First-principles data

r2SCAN run on Zr2N2Po (space group P2_1/m, No. 11) finished: formation energy from the elements = -1.55 eV/atom
r2SCAN run on LiSbO3 (lithium metaantimonate) (space group R-3, No. 148) finished: formation energy from the elements = -1.82 eV/atom
r2SCAN run on Sc6Os6Ga16Sn (space group Fm-3m, No. 225) finished: formation energy from the elements = -0.49 eV/atom
r2SCAN+D4 run on SbSeBr (space group Pnma) finished: formation energy from the elements = -0.49 eV/atom
r2SCAN+rVV10 run on Cs2Pt (space group P63/mmc) finished: formation energy from the elements = -0.10 eV/atom
r2SCAN run on SiS2 (silicon(IV) sulfide) (space group C2/c, No. 15) finished: formation energy from the elements = -0.73 eV/atom; vs experimental value: SiS2 (Ibam): formation enthalpy = -250.6 kJ/mol (298 K)
r2SCAN run on SrHg4O5 (space group I4/m, No. 87) finished: formation energy from the elements = -0.83 eV/atom
r2SCAN run on KLa8AlTi3Ta8O40 (space group P-1) finished: formation energy from the elements = -3.35 eV/atom
r2SCAN+U run on Cu2Mg22MnO28 (space group C2/m, No. 12) finished: formation energy from the elements = -2.68 eV/atom
r2SCAN run on Ti2TcFe (space group Fm-3m, No. 225) finished: formation energy from the elements = -0.37 eV/atom
r2SCAN+rVV10 run on BaCu2Te2 (space group I4/mmm, No. 139) finished: formation energy from the elements = -0.82 eV/atom
r2SCANh run on Zn16Sn8Si8BiP31 (space group P1, No. 1) finished: formation energy from the elements = -0.32 eV/atom
r2SCAN run on Li2Ti4N5 (space group P-3m1, No. 164) finished: formation energy from the elements = -1.62 eV/atom
r2SCAN run on GdAgGe28Te6Se24 (space group Pm, No. 6) finished: formation energy from the elements = -0.20 eV/atom
r2SCAN+rVV10 run on LiCdAlF6 (space group P-6c2) finished: formation energy from the elements = -3.29 eV/atom
r2SCAN run on Ba3Lu3IrO9 (space group R3, No. 146) finished: formation energy from the elements = -3.03 eV/atom